Simulation summary

As measured, SiC (phase not stated) has an electron mass of 0.6 m_e. At the GFN1-xTB (tight binding) level, 19H-silicon carbide (P3m1) shows an electron effective mass of 0.61 electron masses.
According to Tersoff (force field), Ge5Si3 (R3m) (+3% biaxial strain in the (0001) plane, other dimensions held) has an energy relative to the unstrained cell of 24.12 meV/atom and a mean in-plane stress, positive in tension of 5.584 GPa.
At the MS2 level, CuGaCl4 (Cmmm) (remark: doubtful) shows a hole mass (harmonic mean over directions) of 2.200 m_e.
According to DFT-r2SCAN, intermetallic Ru5Cu2Al7 (P4/mmm) (+2.4% (001) biaxial strain) has a strain normal to the (001) plane of -1.656 %.
According to PET-OMAD-S (machine-learned potential), the copper gallium silicide Cu6GaSi (Pmm2) has a bulk modulus of 138 GPa.
At the SevenNet-0 (machine-learned potential) level, the scandium ruthenium iron oxide Sc2RuFeO6 (R3) shows an elastic constant C44 of 58.43 GPa, a Poisson's ratio (Hill average) of 0.349, a longitudinal speed of sound in a polycrystal of 6.510 km/s, a transverse speed of sound in a polycrystal of 3.136 km/s and an elastic Debye temperature of 467.0 K.
At the GW (G0W0@PBE) level, GeTi3O8 (P2/m) shows a theoretical smallest direct gap of 3.102 eV.
According to DFT-PBEsol, Ga2Al4NSb5 (P3m1) has a formation energy of 0.04 eV per atom.
According to rev-vdW-DF2, MnMoAs2Cl2 (Cm) ((001)-plane biaxial strain: +2.4%, cell clamped out of plane) has a density of states within about 0.2 eV of the Fermi level of 0.521 states/eV per atom, a spin polarisation near the Fermi level of -6.63 %, a largest spin moment on one atom of 2.698 μB, an energy relative to the unstrained cell of 8.992 meV/atom and a mean in-plane stress, positive in tension of 3.001 GPa.
At the MACE-MPA-0 (machine-learned potential) level, the hafnium niobium carbide Hf3Nb3C4 (P3m1) shows a volume of 14.2 Å³ per atom.
At the DFT-r2SCAN level, NaBiS2 (I41/amd) shows an energy relative to the P4/mmm structure of -70.76 meV/atom.
When unstrained BaTiO3 (P4mm) is measured, the electron mass is 6.5 m_e. According to DFT-PBE, rhombohedral barium titanate (R3m) (-3% (0001) biaxial strain) has an electron effective mass of 1.17 electron masses.
At the rigid-ion Morse (force field) level, MgSnSiO5 (Amm2) shows a volume of 11.4 Å³ per atom.
According to WC, intermetallic CaGa5 (F-43m) has a density of states at the Fermi level of 0.593 states/eV per atom.
According to DFT-PBE, the gallium aluminum nitride Ga5AlN6 (P31m) has a volume of 11.6 Å³ per atom.
At the DFT-PBE level, intermetallic Li2MgSn (P4/mmm) shows a volume of 19.4 Å³ per atom.